Calculated properties

- Bi4Sb3Te [Pm]: phonons alone in PBEsol, at 300 K electron MFP at room temperature 5.14 nm
- CuTi2Ge4 [Cmcm]: phonons alone in r2SCAN, at 300 K electron MFP at room temperature 7.2 nm
- AuCdSn [F-43m]: the Boltzmann equation for a metal (on r2SCAN's electron-phonon coupling, with PBEsol's spin-orbit correction) electron MFP at room temperature 14.8 nm, r2SCAN electron-phonon resistivity at room temperature, SOC-corrected where applicable 9.45 μΩ cm, line resistivity at 8 nm linewidth and 300 K (square cross-section, r2SCAN with any spin-orbit coupling correction) 24.2 μΩ cm, r2SCAN Drude scattering time τ of electrons at room temperature, including any SOC correction 12.0 fs, r2SCAN electrical resistivity anisotropy ratio (max/min, including any SOC correction) 1.00, ρph(300 K) along the best-conducting direction (r2SCAN, SOC-corrected where applicable) 9.45 μΩ cm
- rammelsbergite (NiAs2) [Pnnm]: phonons alone in r2SCAN, at 300 K electron MFP at room temperature 12.4 nm, phonon-limited electrical resistivity at room temperature 16.03 μΩ cm
- InCd2Pd5 [I4/mmm]: phonons alone in PBEsol, at 300 K electron MFP at room temperature 21.0 nm
- Ga3PdSr2 [P-6m2]: phonons alone in r2SCAN, at 300 K electron MFP at room temperature 4.63 nm, r2SCAN electron-phonon resistivity at room temperature, SOC-corrected where applicable 31.06 μΩ cm
- NbCuSi2 [P4/nmm]: phonons alone in PBEsol, at 300 K electron MFP at room temperature 19.5 nm
- Nb3P [I-4]: phonons alone in r2SCAN, at 300 K electron MFP at room temperature 1.3 nm, phonon-limited electrical resistivity at room temperature 260.82 μΩ cm
- InTi2N [P63/mmc]: phonons alone in r2SCAN, at 300 K electron MFP at room temperature 6.5 nm, phonon-limited electrical resistivity at room temperature 33.76 μΩ cm
- TiPt8 [I4/mmm]: the Boltzmann equation for a metal (on r2SCAN's electron-phonon coupling, with PBEsol's spin-orbit correction) electron MFP at room temperature 5.6 nm, phonon-limited electrical resistivity at room temperature 19.16 μΩ cm, line resistivity at 8 nm linewidth and 300 K (square cross-section, r2SCAN with any spin-orbit coupling correction) 25.7 μΩ cm, r2SCAN Drude scattering time τ of electrons at room temperature, including any SOC correction 11.3 fs, r2SCAN electrical resistivity anisotropy ratio (max/min, including any SOC correction) 1.23, ρph(300 K) along the best-conducting direction (r2SCAN, SOC-corrected where applicable) 16.73 μΩ cm
- Ti2CN [R-3m]: phonons alone in PBEsol, at 300 K electron MFP at room temperature 7.7 nm
- Nb2PdAl3 [P63/mmc]: phonons alone in PBEsol, at 300 K electron MFP at room temperature 17.7 nm